DFT results

r2SCAN+D3(BJ) gives monoclinic C₈H₂F₄O₄ [C2/m] (under 4.5 GPa pressure) an average electron effective mass of 3.00 m₀.
DFT-PBEsol gives Mg2ScPd9 [R-3m] a volume of 16.6 Å^3/atom.